{"formula": "an adlayer of CH3 on Mo(110)", "case": "1.12 nm² cell", "xc": "rev-vdW-DF2", "integral adsorption energy per adsorbate at 10.7 nm⁻² (negative if bound) [eV]": -1.98}
{"formula": "amorphous HfO2 with 6.7 OH per nm²", "case": "reaction C3H9OSi* + H2 → C3H10OSi + H* at a full inhibitor layer of (dimethylamino)trimethylsilane (bound by SiMe3(NMe2) + H* → SiC3H9* + C2H7N; 2.5 per nm²), 1.19 nm² cell, gas at 10 Pa", "xc": "transition-state theory on rev-vdW-DF2//r2SCAN+rVV10", "remark": "r2SCAN+rVV10 missed its lab check on layers' densities and losses; one patch of a glass that a learned potential made", "Arrhenius Ea of the reaction from the adsorbed state at 250 °C [eV]": 1.64, "lg(k/s⁻¹) for the reaction starting from the adsorbed state, 250 °C": -5.6, "log10(k_−1/s⁻¹) for the reverse step at 250 °C": 12.3, "log10 of the reactive sticking coefficient at 250 °C": -18.6}
{"formula": "wurtzite GaN", "sg": "P63mc", "case": "Pb on Ga's site, charge +1", "xc": "DFT-HSE06", "remark": "from a small supercell, whose images affect the defect strongly", "Pb-N bond length (3 nearest N atoms) [Å]": 2.11, "Pb–N stretching force constant for the 3 nearest N neighbors [eV/Å²]": 12.1, "Pb–N distance (4th nearest N atom) [Å]": 2.13, "Pb–N stretching force constant for the 4th nearest N atom [eV/Å²]": 11.0}
{"formula": "N at a subsurface interstitial site of Al-terminated RuAl(100)", "case": "the most weakly bound atom of an adsorbed layer of 5.6 N atoms/nm² (4 per cell), with the others left on the surface, most stable site up to 2.15 Å deep", "xc": "rev-vdW-DF2", "remark": "metastable, as a structure with another adatom moved lies lower", "lowest of three vibrational eigenfrequencies with only the N atom free to move [1/cm]": 516, "N vibrational frequency (second highest of three modes, frozen lattice) [1/cm]": 568, "N vibrational frequency (highest of three modes, frozen lattice) [1/cm]": 673}
{"formula": "transition structure for PtH2Cl2(CO) formation from PtCl2(CO) and H2 by gas-phase oxidative addition", "case": "singlet path, step 2 of 2", "xc": "ωB97X-D3(BJ)", "magnitude of ν_imag [1/cm]": 573, "Hirshfeld charge of the first reactant fragment [e]": -0.09}
{"formula": "pristine Cu(111)", "case": "reaction [C4H9S]* + HfCl4 → Cl* + [C4H9S]HfCl3 at a full inhibitor layer of butanethiol (bound by BuSH → C4H9S* + ½ H2; 6.1 per nm²), less one molecule per cell,, 1.48 nm² cell", "xc": "optB88-vdW//r2SCAN+rVV10", "remark": "not checked against measurements; the separated products may be too high", "overall reaction energy, separated reactants to separated products [eV]": 0.85}
{"formula": "aqueous reaction H2O2 + H8OSi4 (SMILES O[SiH]1[SiH2][SiH2][SiH2]1) → H2O + H8O2Si4 (SMILES O[SiH]1O[SiH2][SiH2][SiH2]1)", "case": "undissociated molecules at 1 mol/L in pure water, no explicit solvent", "xc": "r2SCAN-D4/SMD//B3LYP-D4", "remark": "checked against only a few measurements", "ΔG of reaction (25 °C) [kJ mol⁻¹]": -537.2}
{"formula": "O vacancy near the amorphous Al2O3/amorphous InGaZn4O7 interface", "case": "0.1 Å into the amorphous Al2O3 from interface 1, at a site bonded to 2 Al + 2 Zn, Fermi level at the VBM of amorphous InGaZn4O7, against O2 molecules", "xc": "HISS", "remark": "one site in one model; not converged with the cell's size; not checked against measurements", "E_f (q = 0) [eV]": 5.41}
{"formula": "4H-SiC", "case": "pair made of Cl on the C site and a Si-site vacancy (ClC–VSi), 4H polytype, charge +2, spin 3/2, on the hexagonal site of Si and the quasi-cubic site of C, about Cs symmetry, nucleus: Si with 4 C at 1.85 to 1.90 Å, 1.85 Å from the atom with the most spin, mean of 2 alike", "xc": "r2SCAN on HSE06 geometries", "remark": "a state with opposed spins is lower; the ground state is unsure; the isotropic part lacks core polarization", "A_iso(²⁹Si) [MHz]": 11.2, "b(²⁹Si) (A∥ = a + 2b) [MHz]": -0.07}
{"formula": "reaction 3 Mo(N(CH3)2)4(g) + SiCl4(g) → Mo3Si(s) + 12 CH3NCH2(g) + 4 H2(g) + 4 HCl(g)", "xc": "ωB97M(2) with measured sublimation enthalpies and rev-vdW-DF2's formation energy of the solid", "remark": "the same calculation in ωB97M-V missed its lab check", "heat of reaction at 298 K (ΔH) [eV]": 8.68}
{"formula": "the gas-phase reaction MoOF4 + C6H5OH → MoO(OC6H5)F3 + HF", "case": "second reactant: a molecular model of a phenolic hydroxyl; surface modeled: an oxidised carbon mask, or a resist", "xc": "PW6B95-D3(BJ)//ωB97X-D3(BJ)", "remark": "not checked against measurements", "enthalpy of reaction at 298 K [kJ mol⁻¹]": -5.9}
{"formula": "AlN:Mg,Ta (16.7 and 8.33 cat%, respectively), layered hexagonal structure with the layers fixed flat", "case": "clamped to the wurtzite phase's (0001) plane at +1% biaxial strain, one quasi-random Al36Mg8Ta4N48 cell", "xc": "HSE06 on r2SCAN+rVV10 geometries", "remark": "not checked against measurements", "valence-band edge referenced to that of the wurtzite film, with anion-site alignment [eV]": 0.99, "conduction-band minimum (CBM) position vs. that of the WZ film, with energies lined up at the anions [eV]": -0.77}
{"formula": "isolated system of one neutral technetium atom and one neutral hafnium atom", "case": "lowest electronic state found, relative to the separate atoms", "xc": "scalar-relativistic LDA", "remark": "not checked against measurements; lacks spin-orbit coupling, which matters here", "interatomic potential at 1.8 Å [eV]": -4.804, "interatomic potential at 2 Å [eV]": -6.593}
{"formula": "Sn_Nb defect 4.1 Å beneath the Si-terminated (10-12) surface of NbSi2", "xc": "rev-vdW-DF2", "remark": "this method missed its lab check on pure metals", "E_f(Sn_Nb) with μ_Sn from solid α-Sn and μ_Nb from solid Nb [eV]": 4.51}
{"formula": "Al(N(CH3)2)F2(ad) dissociation to AlF2(ad) + N(CH3)2(ad) over Al3Ti(110) (Al termination)", "xc": "rev-vdW-DF2", "Al-N bond length in the transition state (breaking bond) [Å]": 2.90, "magnitude of the imaginary frequency at the transition state in the rigid-slab approximation [1/cm]": 167, "Q_ads^TS (Bader, net) [e]": -1.43, "zero-point energy correction to the forward activation energy [eV]": -0.04}
{"formula": "amorphous 4:2:3 indium-gallium-zinc oxide", "case": "O atom (bonded to 2 In and 1 Zn; 3.82 Å from the defect) at an O vacancy (charge +2; the missing O was bonded to 1 In, 1 Ga and 2 Zn; nearest metals Zn at 2.1 Å, In at 2.5 Å, Ga at 2.6 Å, Zn at 2.7 Å and Zn at 3.5 Å)", "xc": "DFT-r2SCAN", "remark": "not checked against measurements; a learned potential made the glass; includes a lasting rearrangement of the glass; without the cell's charged background, about 0.2 eV higher per unit of positive charge; with the core hole its sign may differ", "initial-state O 1s core-level binding energy shift relative to the O average in the defect-free film [eV]": -0.46, "initial-state O 1s core-level binding energy shift relative to the same atom in the defect-free structure [eV]": -0.17}
{"formula": "perovskite SrTiO3", "case": "(001) film at +1% biaxial strain, space group Ima2, pseudocubic axes a ≤ b, single domain at 0 K and fixed strain", "xc": "DFT-PBEsol", "remark": "the same calculation in r2SCAN+rVV10 missed its lab check; the cell is polar, so this may be a frozen ferroelectric's response; omits the quantum motion that keeps real SrTiO3 non-polar", "secant permittivity along the film normal between ±1 MV/cm": 160, "induced OOP polarization at a bias field of 1 MV/cm [μC cm⁻²]": 14.06, "energy density ∫E dP on charging to 1 MV/cm along the surface normal [J/cm³]": 5.81}
{"formula": "amorphous In-Zn oxide (In:Zn = 1:1)", "case": "O atom (neighbours Zn at 2.14 Å (which has 4 O), In at 2.22 Å (5 O), In at 2.26 Å (6 O), In at 2.28 Å (6 O); 3.08 Å from the defect) at an O vacancy (charge +1; the missing O was bonded to 4 In; nearest metals In at 1.9 Å, In at 2.2 Å, In at 2.7 Å, In at 2.7 Å and Zn at 3.1 Å)", "xc": "LAK on r2SCAN geometries", "remark": "a learned potential made the glass; it may ionize in a larger cell; this form is never the stable one in HSE06", "Ns↑ − Ns↓ in the atom's PAW sphere [electrons]": 0.005, "p-projected spin density integrated over the atomic PAW sphere [electrons]": 0.050}
{"formula": "GaAs", "sg": "F-43m", "case": "Lomer dislocation, Burgers vector 1/2⟨110⟩, line along ⟨110⟩, glide plane (001), core structure: 5/7 ring, dipole array with cores 20 Å apart", "xc": "DFT-r2SCAN", "remark": "not checked against measurements; the crystal between the cell's cores is strongly sheared", "minimum bond angle at the As core [°]": 93, "maximum bond angle at the As core [°]": 127, "lower bound of the signed atomic volume change (Voronoi, vs. bulk) at the arsenic core [%]": -10.4, "most positive relative deviation of an atom's Voronoi cell volume from its bulk value at the As core [%]": 18.9}
{"formula": "bare TiN(100)", "case": "O atom (bonded to H and C; donating an H bond to N) of intact adsorbed EtCOOH, coverage 0.86 per nm²", "xc": "r2SCAN ΔSCF on r2SCAN+rVV10 geometries", "remark": "its lab check passed, but had no case like this; at best metastable, as a reacted form is lower; the hole is probably overscreened in this small cell", "O 1s core-level binding energy relative to EF (calibrated against one experimental peak) [eV]": 533.81}
{"formula": "decomposition of surface-bound CH3C(C)C(C)CH2 to surface-bound CH2C(C)C(C)CH2 and hydrogen adatom on Ru(0001)", "xc": "r2SCAN+rVV10//rev-vdW-DF2", "remark": "the same calculation in rev-vdW-DF2 missed its lab check", "intrinsic activation energy of the surface step, from the adsorbed reactant [eV]": 0.86}
{"formula": "isolated system of one neutral tantalum atom and one neutral tungsten atom", "case": "lowest electronic state found, the interaction energy over the bare nuclei's repulsion", "xc": "scalar-relativistic r2SCAN", "remark": "not checked against measurements", "screening function at an interatomic distance of 0.45 Å": 0.0413, "screening function at an interatomic distance of 0.5 Å": 0.0323, "screening function at an interatomic distance of 0.6 Å": 0.0196, "screening function at an interatomic distance of 0.7 Å": 0.0123, "screening function at an interatomic distance of 0.8 Å": 0.00787, "screening function at an interatomic distance of 0.9 Å": 0.00509}
{"formula": "isolated system of one neutral chlorine atom and one neutral gold atom", "case": "lowest electronic state found, classical scattering by the repulsive part of the potential, Au striking Cl at rest, by laboratory energy", "xc": "scalar-relativistic r2SCAN", "remark": "not checked against measurements", "nuclear stopping cross section at 656 eV [eV Å²]": 704, "nuclear stopping cross section at 1967 eV [eV Å²]": 1340, "nuclear stopping cross section at 6556 eV [eV Å²]": 2470, "nuclear stopping cross section at 19669 eV [eV Å²]": 3800}
{"formula": "zinc-blende BAs", "case": "Ti interstitial defect (Ti_i)", "xc": "DFT-r2SCAN", "Bader charge on Ti for defect charge state q = +2 [e]": 1.27, "Bader charge on Ti for defect charge state q = -1 [e]": 1.02}
{"formula": "the gas-phase reaction BMe2(OEt) → BMe2(OH) + C2H4", "xc": "ωB97M-V//PBE0-D3(BJ)", "remark": "not checked against measurements", "ΔH‡_298K for a single step [kJ mol⁻¹]": 267.9, "GTS − G_reactants at 298 K and 1 bar, single step [kJ mol⁻¹]": 265, "GTS − G_reactants at 500 K and 1 bar, single step [kJ mol⁻¹]": 264, "GTS − G_reactants at 700 K and 1 bar, single step [kJ mol⁻¹]": 263}
{"formula": "amorphous TiO2 with 4.1 OH per 100 Å² of surface", "case": "bis(ethylcyclopentadienyl)ruthenium adsorbed on a full inhibitor layer of aniline (bound by aniline + OH* → C6H6N* + H2O; 2.7 per nm²), 1.46 nm² cell, gas at 10 Pa", "xc": "transition-state theory on optB88-vdW//r2SCAN+rVV10", "remark": "not checked against measurements; one patch of a glass that a learned potential made; with estimated vibrations", "log10 of the equilibrium fractional coverage by the intact molecule at 250 °C, ignoring reactions": -1.4}
{"formula": "In4AsP3", "sg": "P-43m", "case": "F interstitial defect (F_i), an ordered alloy, in the growth that favours it most, with chemical potentials relative to the elements of -3.55 eV for F", "xc": "r2SCAN+rVV10 with HSE06 band edges + a hydrogenic model with r2SCAN's band mass", "remark": "a lower state may be missing; not checked against measurements", "ΔEf(q = 0) with the Fermi energy at the VBM [eV]": 1.29}
{"formula": "AlMe2Cl adsorbed on dried amorphous SiO2, with strained, exposed Si and 1.4 free OH per nm²", "case": "coverage 0.69 per nm², reacted: split into AlCH3Cl (on O) and CH3 (on Si), 1 Al-C bond opened", "xc": "rev-vdW-DF2//r2SCAN+rVV10", "remark": "the same calculation in r2SCAN+rVV10 missed its lab check; one small patch, and a learned potential made the glass; counts from the monomer, though the vapour can be largely dimers; the surface is metastable, as it has a lower form; other products may be lower", "reactive adsorption energy from the gas (negative if exothermic) [eV]": -3.32}
{"formula": "MoSi2", "sg": "I4/mmm", "case": "Cr on the Si site (CrSi)", "xc": "DFT-r2SCAN", "remark": "not checked against measurements", "ΔEf relative to the most stable Cr site (Mo-rich limit set by E_f = 0 for a native defect) [eV]": 0.00, "ΔEf relative to the most stable Cr site (Si-rich limit set by E_f = 0 for a native defect) [eV]": 6.62, "E_f − E_f,min for Cr sites at mid-range chemical potentials [eV]": 2.20}
{"formula": "gaseous Zr(NEtMe)4", "case": "name: tetrakis(ethylmethylamido)zirconium (TEMAZ)", "xc": "PBE0-D3(BJ)//ωB97X-D3(BJ)", "remark": "not checked against measurements; more diffuse functions might bind the anion more; the ion is at best metastable", "AEA [eV]": -0.30, "vertical detachment energy of the anion [eV]": 0.21}
{"formula": "isolated system of one neutral oxygen atom and one neutral vanadium atom", "case": "lowest electronic state found, relative to the separate atoms", "xc": "scalar-relativistic PBE0", "remark": "not checked against measurements", "interatomic potential at 0.4 Å [eV]": 800.5, "interatomic potential at 0.45 Å [eV]": 585.5, "interatomic potential at 0.5 Å [eV]": 425.8, "interatomic potential at 0.6 Å [eV]": 223.3, "interatomic potential at 0.7 Å [eV]": 117.2, "interatomic potential at 0.8 Å [eV]": 62.65}
{"formula": "pristine p(2×2)-reconstructed Si(100) with buckled dimers", "case": "C atom (in CO; bonded to O, and to Si of the surface) of reacted Mo(CO)6 (split into C5MoO5 (on Si) and CO (on Si)), coverage 0.85 per nm²", "xc": "PBEsol ΔSCF on r2SCAN+rVV10 geometries", "remark": "its lab check passed, but had no case like this; other products may be lower; less sure, as electrons probably drifted into a level that the hole pulls down", "BE(C 1s) relative to E_vac of the surface prior to adsorption (single-line experimental calibration) [eV]": 291.51}